We ran r²SCAN on K2PbGeO4 (R3m) and found that its formation energy is -1.72 eV per atom.
We ran HSE06 on K2MgSiS4 (C2) and found that its calculated band gap is 4.30 eV.